First-principles data

| Compound | Space group | Case | Functional | Remark | Result |
|---|---|---|---|---|---|
| H interstitial near the amorphous Al₂O₃/amorphous InGaZn₄O₇ interface | - | on the a-Al₂O₃ side, 1.5 Å from interface 2, bonds: 1 O at charge +1, 2 Al at charge -1 | HISS | one site in one model; its depth differs with its charge; the same calculation in HSE06 missed its lab check | effective correlation energy U_eff at charge state 0 -3.99 eV |
| Co(CO)₃(NO)(a) → Co(CO)₃(a) + NO(a), CoAl(110), Al/Co termination | - | - | rev-vdW-DF2 | this method missed its lab check; the program warned about an electronic state; no saddle was found on the path | barrier along the proposed path, relative to the adsorbed reactant 0.12 eV; apparent activation energy along the proposed path, relative to the reactant in the gas phase -2.73 eV |
| 5-atom Ru cluster on β-Si₃N₄(10-10) with 4.5 NH₂ and 4.5 NH per nm² | - | energetically preferred flat adsorption geometry | r2SCAN+rVV10 | may include a change of the surface itself; a lower flat form between the capping groups may have been missed; the flat form isn't level | shortest Ru-Ru internuclear distance in the cluster 2.23 Å; shortest distance to a surface N atom 2.25 Å; net Bader charge of the cluster -0.10 e; Hirshfeld-partitioned net spin moment on the supported cluster 2.0 μB; adhesion energy relative to the free cluster frozen in its supported geometry (positive = bound) 3.60 eV |
| clean Si-Co-Si trilayer-terminated CoSi₂(111) | - | Ti atom (bonded to 4 F, and to Co of the surface) of intact adsorbed TiF4, at a coverage of 0.91/nm² | RPBE ΔSCF on r2SCAN+rVV10 geometries | not checked against measurements; less sure for a transition metal in a compound | Ti 2p3/2 CLS relative to Ti coordinated to 4 F in an isolated TiF₄ molecule, with the pre-adsorption surface work function added -6.00 eV |
| the gas-phase dissociative electron attachment e⁻ + NH2 → NH⁻ + H | - | - | r2SCAN-D4//ωB97X-D3(BJ) | not checked against measurements | 0 K thermochemical threshold energy 3.66 eV |
| amorphous In-Ga-Zn oxide (In:Ga:Zn = 5:1:6) | - | In atom (neighbours O at 2.08, 2.10, 2.12, 2.17 and 2.18 Å; nearest metal In at 3.09 Å; 4.69 Å from the defect) at an O vacancy (charge +1; the missing O was bonded to 4 Zn; nearest metals Zn at 1.8 Å, Zn at 1.8 Å, Zn at 1.9 Å, Zn at 2.1 Å and Ga at 3.4 Å) | r²SCAN | not checked against measurements; a learned potential made the glass; it may ionize in a larger cell; this method's Ga and In couplings were 30 to 70% too small in two measured radicals; the isotropic part lacks core polarization; this form is never the stable one in HSE06 | a_iso(¹¹⁵In) 122 MHz; A_min(¹¹⁵In) (hyperfine principal value of smallest magnitude) 118 MHz; principal ¹¹⁵In hyperfine coupling constant of intermediate magnitude 119 MHz; strongest principal hyperfine coupling to the indium-115 nucleus 128 MHz |
| RuSi | Pm-3m, cubic | free-standing [100] nanowire (d = 0.93 nm), 16 atoms per unit cell, composition Ru₈Si₈ | PBEsol on rescaled r2SCAN geometries | functionals differ widely on its moments; its moments gain little, and may vanish with more k-points | electronic density of states at the Fermi energy, N(EF) 0.792 states/(eV atom) |
| H abstraction from adsorbed cyclo[C(CH₂CH₃)CH₂CH₂CH₂CH] giving adsorbed cyclo[C(CH₂CH₃)CH₂CH₂CHCH] and adsorbed H on Ni-terminated δ-Ni₂Si(100) (b < a < c setting) | - | - | RPBE//rev-vdW-DF2 | - | transition-state energy relative to the adsorbed reactant 0.93 eV; TS energy vs. gas-phase reactant 0.75 eV |